Relaxed structures from a DFT study of the aqueous cleavage of the Si-F bond of Si(SiH3)3-F (a cluster model of silicon after a halogen's etch) by acid hydrolysis with H3O⁺; 2 further explicit waters

They can include metastable forms and fragments. Learned potentials proposed many of the starting structures.

The reactants' complex (1 F, 16 H, 3 O and 4 Si atoms, charge +1, singlet), relaxed in B3LYP-D4 in a continuum of water:
24
pbc="F F F"
Si -0.091 -1.183 -1.495
Si 1.459 -0.08 -0.107
Si 1.801 -1.223 1.922
Si 3.476 0.376 -1.231
F 0.782 1.4 0.287
O -2.933 1.739 -1.529
O -1.879 1.673 0.779
O -2.42 -0.519 1.938
H -0.465 -0.308 -2.636
H 0.555 -2.419 -2.007
H -1.315 -1.547 -0.737
H 2.319 -2.578 1.605
H 0.517 -1.345 2.66
H 2.786 -0.502 2.77
H 4.389 1.154 -0.355
H 4.106 -0.925 -1.573
H 3.215 1.143 -2.476
H -3.829 2.114 -1.515
H -3.031 0.858 -1.927
H -2.095 0.77 1.248
H -0.905 1.702 0.642
H -2.325 1.68 -0.157
H -2.382 -1.249 1.297
H -1.737 -0.732 2.597

The products' complex (1 F, 16 H, 3 O and 4 Si atoms, charge +1, singlet), relaxed in B3LYP-D4 in a continuum of water:
24
pbc="F F F"
Si -1.049 -1.539 2.546
Si -0.921 -0.519 0.429
Si -2.459 -1.449 -1.088
Si -1.166 1.815 0.558
F 3.053 1.972 -1.356
O 1.356 0.763 -2.489
O 2.691 0.565 0.702
O 0.667 -0.748 -0.204
H -0.052 -0.937 3.469
H -2.414 -1.338 3.098
H -0.779 -2.996 2.428
H -3.834 -1.259 -0.558
H -2.199 -2.903 -1.26
H -2.345 -0.778 -2.409
H -2.516 2.111 1.103
H -1.038 2.417 -0.795
H -0.134 2.4 1.451
H 0.599 1.323 -2.731
H 2.283 1.474 -1.911
H 1.025 0.149 -1.792
H 3.453 -0.017 0.889
H 1.905 -0.017 0.388
H 2.932 1.175 -0.079
H 0.939 -1.665 -0.389
